monoclinic Cu2CdSiTe4 (space group C2, monoclinic) was studied in DFT-HSE06, where its median energy of optical transitions equals 4.707 eV and its energy difference ΔE with respect to the I-42m ordered configuration equals 16.32 meV/atom.
Within DFT (LDA), γ-Ge2SiN4 (under biaxial strain of -2.25% in the (001) plane, other dimensions fixed) is found to have an energy relative to the unstrained structure of 19.29 meV/atom and a direction-averaged in-plane stress σip (positive for tension) of -15.87 GPa.
Measurements on unstrained BeO (P63mc) find a band gap of 10.6 eV. Within DFT (LDA), beta-beryllia (-3% strain along [100], no Poisson relaxation) is found to have a calculated band gap of 7.45 eV.
monoclinic Cu5Co3Ni6 (space group Cm, monoclinic) was studied in EAM (force field) (remark: without LO-TO splitting), where its highest-frequency Γ mode without LO–TO splitting equals 297 1/cm.